Computed values

With revPBE+D3(BJ), we obtain for the (11-20) surface of MgZnSSe (P3m1) (6.0 Å film) (remark: doubtful: it includes the strain energy of another functional's geometry) a surface energy σ of 0.64 J/m^2.